DFT results

crystal; symmetry; functional; E_form [eV/atom]
Sc2Pd3In2; R-3m; r2SCAN; -0.79
ZnIrMnTi; No. 216; r2SCAN; -0.52